According to transition-state theory on r²SCAN+rVV10, the reaction Sn-O + NH3 → Sn-NH2 + H-O of one molecule with one Sn-O bond in a-ZnSnO3 (attack on Sn with 5 O ligands, at one bond of length 1.96 Å selected for a low TS, leaving O attached to 1 Sn and 2 Zn at 110° and 112° relative to the bond) (remark: not checked against measurements; a learned potential made the glass; other bonds change too; may be several orders of magnitude too high; the search is unsure in glasses with a metal; rough, as the saddle's unstable mode wasn't resolved; the attacked bond doesn't fully break; includes a lasting rearrangement of the glass; a higher saddle may lie on the way; no tunnelling or back reaction) has a log₁₀ of the pseudo-first-order rate constant per bond in s⁻¹, in equilibrium with gas at 1 bar and 25 °C of -13.5.

At the transition-state theory on r²SCAN+rVV10 level, the reaction Si-C + CH3OH → Si-OCH3 + H-C of one molecule with one Si-C bond in a-SiBCN containing 8 at.% H (Si28B24N54C8H10 cell) (one typical bond, r = 1.9 Å, θ(Si–C–X) = 99°/107°/119°, nearest neighbors of attacked Si: 3 N and 1 C, of leaving C: 2 B and 2 Si) (remark: not checked against measurements; the glass is a bond-switching model; other bonds change too; this glass's gap and easiest reactions may be those of defects; the highest of 2 saddles; no tunnelling or back reaction) shows a log₁₀ of the pseudo-first-order rate constant per bond in s⁻¹, in equilibrium with gas at 1 bar and 400 °C of -42.9 and a log₁₀ of the pseudo-first-order rate constant per bond in s⁻¹, in equilibrium with gas at 1 bar and 900 °C of -23.4.

According to transition-state theory on r²SCAN+rVV10, the reaction Si-N + HBr → Si-Br + H-N of one molecule with one Si-N bond in amorphous Hf2Si2O5N2 (at one 1.78 Å bond picked for a low transition state, with the attacked Si bonded to 2 O and 2 N, and the leaving N to 1 Si and 3 Hf at angles of 98°, 112° and 136° to the bond) (remark: not checked against measurements; a learned potential made the glass; other bonds change too; the search is unsure in glasses with a metal; the highest of 2 saddles; rough, as the saddle's unstable mode wasn't resolved; a higher saddle may lie on the way; no tunnelling or back reaction) has a log₁₀ of the pseudo-first-order rate constant per bond in s⁻¹, in equilibrium with gas at 1 bar and 400 °C of -11.0 and a log₁₀ of the pseudo-first-order rate constant per bond in s⁻¹, in equilibrium with gas at 1 bar and 900 °C of -4.2.

According to transition-state theory on r²SCAN+rVV10, the reaction In-O + NH3 → In-NH2 + H-O of one molecule with one In-O bond in amorphous InGaZnO4 (at one 2.12 Å bond picked for a low transition state, with the attacked In bonded to 6 O, and the leaving O to 1 Zn and 2 In at angles of 116° and 138° to the bond) (remark: not checked against measurements; a learned potential made the glass; other bonds change too; the search is unsure in glasses with a metal; no tunnelling or back reaction) has a log₁₀ of the pseudo-first-order rate constant per bond in s⁻¹, in equilibrium with gas at 1 bar and 400 °C of -1.0 and a log₁₀ of the pseudo-first-order rate constant per bond in s⁻¹, in equilibrium with gas at 1 bar and 900 °C of 1.4.